First-principles data

RuCrAs2 (Pmc2_1, no. 26), at the lattice parameters of CrFeAs2 by SCAN => DOS within ~0.2 eV of E_F 0.400 states/eV per atom, spin polarization around the Fermi energy -16.45 %, maximum spin magnetic moment on a single atom 2.296 μ_B
AlNi2Ti (Fm-3m, no. 225) by LAK => DOS within ~0.2 eV of E_F 0.828 states/eV per atom, average v_F 3.130 10⁵ m/s
ordered In0.5Al0.5P0.5Sb0.5 (Pmm2, no. 25), under 1 GPa by DFT-PBE => DOS within ~0.2 eV of E_F 0.363 states/eV per atom, average v_F 9.455 10⁵ m/s
BiAgLi2 (F-43m, no. 216) by DFT-PBEsol (remark: doubtful) => DOS within ~0.2 eV of E_F 0.066 states/eV per atom
NbN (Fm-3m) by WC => DOS within ~0.2 eV of E_F 0.479 states/eV per atom
Ni2PbO3 (Cmmm, no. 65) by DFT (LDA) => DOS within ~0.2 eV of E_F 0.654 states/eV per atom, spin polarization around the Fermi energy -23.13 %, maximum spin magnetic moment on a single atom 0.180 μ_B
LiPtF6 (R-3), +0.5% uniaxial strain along [0001] by AM05 => DOS within ~0.2 eV of E_F 0.935 states/eV per atom
Ta3C2 (R3m, no. 160) by SCAN => DOS within ~0.2 eV of E_F 0.390 states/eV per atom